Calculated properties

ordered Al0.75Ga0.25As (P-43m); PW91; bulk elastic modulus: 67 GPa
Ti3GeAs4O2 (P1); MACE-MPA-0 (machine-learned potential) (remark: doubtful); bulk elastic modulus: 11 GPa
ordered AlAs0.25Sb0.75 (Cm); GGA-PBEsol; bulk elastic modulus: 57 GPa
Ga4As3P (P-43m); GFN1-xTB (tight binding); bulk elastic modulus: 61 GPa
sinoite (Si2N2O); GGA-PBEsol; bulk elastic modulus: 125 GPa
ordered Lu3Al0.5Ga0.5O6 (R-3); SevenNet-l3i5 (machine-learned potential); bulk elastic modulus: 164 GPa
Cu3In2AlO6 (C2/m); MACE-MPA-0 (machine-learned potential); bulk elastic modulus: 131 GPa
Cd2ZnTe3 (C2); PET-MAD-S 1.6+D3(BJ) (machine-learned potential); bulk elastic modulus: 43 GPa